Simulation summary

InGaZnO4 in the amorphous phase, O atom (bonded to 2 In and 1 Ga at 1.93 to 2.20 Å), quenched structure 4, no defects / DFT-r2SCAN (remark: such values missed their lab check; a learned potential made the glass) / ¹⁷O NMR quadrupolar coupling parameter C_Q 4.40 MHz / asymmetry parameter η of the electric field gradient tensor 0.48